Computed values

When intermetallic BaZn₂Al (R-3m) is calculated with r²SCAN+rVV10+SOC, the density of states within about 0.4 eV of the Fermi level is 0.596 states/eV per atom.

When Ru_Al (next to 8 Al and 3 Mn) in γ2-Al₈Mn₅ (R3m) (site fraction 1/16) is calculated with DFT (LDA) (remark: doubtful), the density of states within about 0.4 eV of the Fermi level is 0.855 states/eV per atom, the spin polarisation near the Fermi level is -16.66 %, the net spin moment of the cell is 14.22 μB and the largest spin moment on one atom is 2.475 μB.

We ran DFT (r2SCAN) on a neutral Hf-on-Al antisite in HfFePtAl (F-43m) (32-atom cell) and found that its density of states within about 0.4 eV of the Fermi level is 0.449 states/eV per atom, its spin polarisation near the Fermi level is 21.30 %, its net spin moment of the cell is 9.001 μB and its largest spin moment on one atom is 1.582 μB.

When tantalum chromium carbide (Ta₄Cr₃C₇) (R3) is calculated with hybrid DFT (HSE06), the density of states within about 0.4 eV of the Fermi level is 0.112 states/eV per atom, the spin polarisation near the Fermi level is -54.45 %, the shear modulus (Hill average) is 214.2 GPa, the Young's modulus (Hill average) is 516.9 GPa, the elastic constant C11 is 567.6 GPa and the elastic constant C12 is 144.0 GPa.

When P_C (next to 1 Nb and 3 Ta) in NbTa₂SiC₄ (P3m1) (site fraction 1/16) is calculated with DFT (r2SCAN), the density of states within about 0.4 eV of the Fermi level is 0.362 states/eV per atom.

When In₆Te₄SeS₃ (P1) is calculated with DFT (r2SCAN), the density of states within about 0.4 eV of the Fermi level is 0.230 states/eV per atom.

We ran DFT (PBEsol) on YRu6As4 (P-6m2) (remark: doubtful: the average over energy may be far from the value at the Fermi level itself, and can even change the other way) and found that its density of states within about 0.4 eV of the Fermi level is 0.548 states/eV per atom.

We ran DFT (PBEsol) on W_Ti (6-fold site) in intermetallic Ti₂Ni (Fd-3m) (site fraction 1/16) and found that its density of states within about 0.4 eV of the Fermi level is 1.438 states/eV per atom.

When Al substituting for Ir in CuNiIrS4 (Imma) (1 in 4) is calculated with DFT (r2SCAN), the density of states within about 0.4 eV of the Fermi level is 0.422 states/eV per atom.

We ran DFT (r2SCAN) on Ni5Pd3Au6Al2 (C2) (remark: doubtful: the average over energy may be far from the value at the Fermi level itself, and can even change the other way) and found that its density of states within about 0.4 eV of the Fermi level is 0.679 states/eV per atom.

We ran MS-PBEl on L12 Cu₃Pt and found that its density of states within about 0.4 eV of the Fermi level is 0.512 states/eV per atom.

When intermetallic LaScZn₄ (F-43m) is calculated with hybrid DFT (HSE06), the density of states within about 0.4 eV of the Fermi level is 0.481 states/eV per atom.

We ran DFT (LDA) on Bi_Sb (4-fold site) in lanthanum copper antimonide (LaCu₂Sb₂) (Cmme) (site fraction 1/12) and found that its density of states within about 0.4 eV of the Fermi level is 0.298 states/eV per atom.

When a neutral Ir vacancy (site 2 of 3) in Ir5GaAl4 (P4/mmm) (40-atom cell) is calculated with DFT (LDA), the density of states within about 0.4 eV of the Fermi level is 0.258 states/eV per atom.

We ran hybrid DFT (HSE06) on VPd3 (Pm-3m) and found that its density of states within about 0.4 eV of the Fermi level is 0.492 states/eV per atom, its spin polarisation near the Fermi level is 21.83 % and its largest spin moment on one atom is 1.980 μB.

We ran BEEF-vdW on Pd substituting for Ni (11-fold site) in YNi2Zn (Pmma) (6.25% Pd) and found that its density of states within about 0.4 eV of the Fermi level is 0.702 states/eV per atom.